LDA gives NiAs-type NbS an energy of formation of -1.24 eV/atom.

HSE06 predicts that CsRbLi4F6 (Cmmm) has a calculated band gap of 9.16 eV.